Calculated properties

formula & symmetry & case & theory & surface energy [J/m²] \\
\hline
Ta2TiO6 & P42/mnm & (001) surface, 4.4 Å film & DFT (PBEsol) & 2.07 \\